At the r2SCAN+rVV10 level, monoclinic IrSi<sub>3</sub>As<sub>3</sub> (space group Cm) shows a density of 6.46 g/cm³, an energy above competing phases of -30 meV/atom and a cohesive energy of 4.81 eV/atom.